Task: estimate the r2SCAN+rVV10 result for the reaction [C6H6N]* + Ru(tmm)(CO)3 → [C6H6N]Ru(tmm)(CO)2* + CO (Ru(tmm)(CO)3 = tricarbonyl(trimethylenemethane)ruthenium) at a full inhibitor layer of aniline (bound by aniline → C6H6N* + H*; 1.4 per nm²) on dried amorphous SiO2 surface exposing strained Si sites (free OH density 1.4 nm⁻²) (1.45 nm² supercell) (remark: not checked against measurements; an unconfirmed saddle; one patch of a glass that a learned potential made; the slab has a lower form).
Answer: apparent barrier (transition state vs. separated reactants) 1.21 eV and ΔE‡ (from the adsorbed state) 1.89 eV